Computed values

| Formula | Space group | Theory | Remark | Energy change ΔE on separating out solid tellurium [eV per Te atom] |
|---|---|---|---|---|
| CaMg4Te5 | I-4 | r2SCAN+rVV10 | the crystal is unstable | 1.86 |